compound	symmetry	system	theory	remark	γ_surf [J/m2]	experimental value
HgSbTeI	Cm	(010) facet, 10.6 Å thick film	DFT-PBEsol	-	0.37	-
ScPdGa	P-6m2	(11-20) facet, 6.5 Å thick film	r2SCAN+SOC	doubtful: it includes the strain energy of another functional's geometry	1.67	-
Sr2ScBiO6	R-3	(11-20) surface, 11.6 Å film	hybrid DFT (HSE06)	-	1.12	-
In2AlN3	I-4m2	(100) surface, 10.1 Å film	PET-MAD-S 1.6 (machine-learned potential)	-	1.70	-
SrLa2SnO6	P2_1/c	(001) facet, 6.0 Å thick film	DFT (r2SCAN)	-	0.81	-
CsClF	I4/mmm	(110) facet, 6.0 Å thick film	PET-MAD-S 1.6+D3(BJ) (machine-learned potential)	-	0.18	-
Ti5WRu6	Immm	(001) facet, 19.4 Å thick film	DFT (LDA)	doubtful: it includes the strain energy of another functional's geometry	2.85	-
CuAu2Te4	C2/m	(110) surface, 7.9 Å film	DFT-PBEsol	-	0.38	-
fcc Ni	-	(111) facet, 6.0 Å thick film	PET-OMat-S (machine-learned potential)	-	2.06	Ni (Fm-3m): mean surface energy 1.9 J/m²
UAs2	P4/nmm	(100) facet, 7.8 Å thick film	DFT (LDA)	doubtful: it includes the strain energy of another functional's geometry	1.57	-
Cs2CaF4	I4/mmm	(001) facet, 22.1 Å thick film	DFT-PBEsol	-	0.14	-
Pd3Ag4	Immm	(010) facet, 5.9 Å thick film	DFT-PBEsol	-	1.50	-
CoGa2Al6	P-62m	(10-10) surface, 11.8 Å film	PET-OMat-S (machine-learned potential)	-	0.83	-
SrMg2Pt	R3m	(11-20) facet, 6.9 Å thick film	DFT-PBEsol	-	0.76	-
Ba2Ag6In	P-3m1	(10-11) facet, 8.2 Å thick film	DFT-PBEsol	-	0.78	-
Ta5Mo4	I4/mmm	(110) facet, 13.6 Å thick film	DFT (LDA)	doubtful: it includes the strain energy of another functional's geometry	3.14	-